First-principles data

AM05 gives Li6YLuAs4 [C2/m] (remark: doubtful: it includes the strain energy of another functional's geometry) a mixing energy relative to Li₃YAs₂ and Li₃LuAs₂ in the P3̄m1 structure of 0.836 meV per atom.